Calculated properties

| Crystal | Symmetry | System | Method | Remark | Result |
|---|---|---|---|---|---|
| tetragonal RhIrMo2 | #123 | ε_biax = +2.4% in the (001) plane | DFT-r2SCAN | - | volume 15.1 Å3/atom |
| monoclinic Cd6S2Te3Se | #8 | - | DFT-HSE06 | doubtful: it includes the strain energy of another functional's geometry | energy relative to the composition-weighted average of Cd3STe2 and Cd3SSe2 in their P3m1 forms 4.737 meV per atom |
| tetragonal CuAg2PSe4 | #82 | - | SCAN0 | - | theoretical minimum direct band gap 2.373 eV |
| hexagonal InNi2Au3 | #187 | - | DFT-r2SCAN | - | bulk modulus B 144 GPa |
| triclinic Pb3ZrSr4O12 | #2 | - | DFT-PBEsol | - | one-third of the trace of the high-frequency dielectric tensor 5.708; polarization-averaged long-wavelength refractive index 2.389 |
| CaZnAsF | P4/nmm | - | PET-OMAD-S (machine-learned potential) | - | volume 16.9 Å3/atom |
| Ge6SiO8 | F-43m | - | DFT-r2SCAN | - | density 4.078 g/cm3; mean nearest-neighbor separation 1.820 Å; lattice parameter along the a axis 9.879 Å; avg. NN distance at the Ge site (2 neighbors) 1.909 Å |
| ScZrRuRh | F-43m | - | r²SCAN+rVV10 | - | E_f -0.87 eV atom⁻¹ |
| tetragonal Zn4Cu3Ti | #123 | - | MS-PBEl | - | E_f -0.11 eV atom⁻¹ |
| tetragonal ZnRhSc2 | #123 | - | DFT-PBEsol | - | DOS within ~0.2 eV of E_F 0.629 states/eV per atom; isotropic shear modulus μ (Hill approximation) 45.98 GPa; VRH Young's modulus 120.8 GPa; elastic tensor component C11 158.7 GPa; elastic tensor component C12 88.84 GPa; elastic tensor component C13 87.57 GPa |
| orthorhombic Cu5V | #65 | - | MACE-MPA-0 (machine-learned potential) | not the ground state | bulk modulus B 128 GPa |
| rhombohedral TlAgSe2 | #166 | ε_biax = -1.2% in the (11-20) plane | DFT-PBEsol | - | lattice parameter along the a axis 3.990 Å; c lattice constant 19.17 Å; density 8.757 g/cm3; mean nearest-neighbor separation 2.742 Å; distance from selenium to the closest atom in its first coordination shell 2.688 Å; longest Se–neighbour distance in the first coordination sphere 2.932 Å |
| monoclinic GaIn5AsPSb4 | #8 | +1% uniaxial deformation along [100], cell otherwise fixed | PET-MAD-S 1.6 (machine-learned potential) | - | softest optical mode frequency at q = 0 (negative if unstable) 37.95 cm-1 |
| orthorhombic Hf4SrBa3O12 | #38 | - | DFT-PBEsol | - | total (electronic + ionic) dielectric constant 49.9 |
| tetragonal Al4Fe5Si | #123 | - | DFT-HSE06 | doubtful: the cell isn't fully relaxed | E_f -0.07 eV atom⁻¹ |
| chalcopyrite GaCuSe2 | #122 | [100] axis strained uniaxially by -1.6% | DFT-HSE06 | - | softest optical mode frequency at q = 0 (negative if unstable) 63.84 cm-1 |
| trigonal In2Rh3Mg | #164 | - | DFT-r2SCAN | - | E_f -0.60 eV atom⁻¹ |
| ZrSnS2Se2 | Cm | - | GAM | - | DOS within ~0.2 eV of E_F 0.123 states/eV per atom |
| tetragonal WMo3S12 | #75 | - | rVV10 | - | bulk modulus B 36 GPa |
| orthorhombic Ni5Mn | #65 | - | DFT-PBEsol | - | DOS within ~0.2 eV of E_F 1.168 states/eV per atom; spin polarisation of the electronic states near the Fermi level -19.24 %; isotropic shear modulus μ (Hill approximation) 105.8 GPa; VRH Young's modulus 271.5 GPa; highest spin moment of any atom 3.047 Bohr magnetons; Poisson's ratio (Hill) 0.284 |
| YPd4Ag | F-43m | - | DFT-PBEsol | without LO-TO splitting | highest Γ-point phonon frequency 308 cm-1 |
| hexagonal Ni2ScSi | #194 | - | DFT-HSE06 | doubtful: it includes the strain energy of another functional's geometry | E_f -0.79 eV atom⁻¹ |
| Zr4GaSnC2 | P-6m2 | - | PET-OMAD-S (machine-learned potential) | - | isotropic shear modulus μ (Hill approximation) 78.76 GPa; VRH Young's modulus 194.7 GPa; elastic tensor component C11 227.2 GPa; elastic tensor component C12 70.98 GPa; elastic tensor component C13 73.17 GPa; elastic tensor component C33 216.6 GPa |
| tetragonal Cu2CaSiS4 | #121 | - | mBJ | - | theoretical E_g 2.30 eV |